Simulation summary

We ran DFT (r2SCAN) on a beryllium contact on zinc telluride (110) and found that its areal energy density of the interface is 1.81 J m⁻².

We ran DFT (r2SCAN) on a BaSi₆ contact on silicon(100), with Ga segregated at the interface and found that its areal energy density of the interface is 0.15 J m⁻².

When a Hf₃Si₂ contact on CdZnTe₂(001) is calculated with DFT (r2SCAN), the areal energy density of the interface is 0.46 J m⁻².

We ran DFT (r2SCAN) on a BaSi₆ contact on AlGaN₂(0001̄) and found that its areal energy density of the interface is 0.46 J m⁻².